Computed values

Within Hartree-Fock, Cu2AlGaI8 (C2) is found to have a calculated Eg of 9.99 eV.
Within TM, InAlO3 (R-3) is found to have an atomic volume of 10.6 Å³ per atom.
MgHgS2 (Pmc21) was studied in PBEsol, where its bulk modulus K equals 58 GPa.
Ta₄Pd₅Au (Cmmm, No. 65) was studied in PBEsol (remark: without LO-TO splitting), where its highest Γ-point phonon frequency equals 205 1/cm.